We ran PET-OMat-S (machine-learned potential) on V6Mo3MnCr2 [Cmmm] (+1.2% uniaxial strain along [010]) and found that its volume is 13.4 Å³ per atom.

When tetragonal FePdPt2 intermetallic [P4/mmm] is calculated with PET-OMat-S (machine-learned potential) (remark: without LO-TO splitting), the top optical phonon is 205 cm⁻¹.

When trigonal Sc3Te2Se [P-3m1] (-1.5% uniaxial strain along [0001]) is calculated with DFT (PBEsol), the lowest optical phonon at the zone centre (negative if imaginary) is 100.3 cm⁻¹.

We ran DFT (PBEsol) on hexagonal KBrCl2 [P6_3/mmc] and found that its static permittivity is 6.0.

When Sr4SeTe3 [Cmmm] is calculated with TPSSh, the calculated smallest direct gap is 2.378 eV.

We ran DFT (PBEsol) on InScCu2O2Te2 [P4mm] (at 15 GPa) (remark: without LO-TO splitting) and found that its top optical phonon is 565 cm⁻¹.

We ran PBEsol+D3 on monoclinic cesium silver aluminum fluoride CsAgAlF6 [C2] (remark: doubtful: it includes the strain energy of another functional's geometry) and found that its energy of formation is -2.55 eV per atom.

We ran PET-OMat-S (machine-learned potential) on ReRh2 [Cmcm] (at 2.5 GPa) (remark: without LO-TO splitting) and found that its top optical phonon is 259 cm⁻¹.

When tetragonal ordered In0.8Al0.2Sb [I-4m2] (+2.25% shear strain between [110] and [001]) is calculated with DFT (r2SCAN), the lowest optical phonon at the zone centre (negative if imaginary) is 36.60 cm⁻¹.

When Zr2InAl [P4/mmm] (+0.5% biaxial strain in the (100) plane) is calculated with PET-MAD-S 1.6 (machine-learned potential), the volume is 20.7 Å³ per atom.

We ran DFT (PBEsol) on tetragonal Cu2NiCo intermetallic [P4/mmm] and found that its net moment is 0.55 μB per atom.

We ran DFT (PBEsol) on FrGaO2 [I-42d] (on the lattice of FrInO2) (remark: without LO-TO splitting) and found that its top optical phonon is 687 cm⁻¹.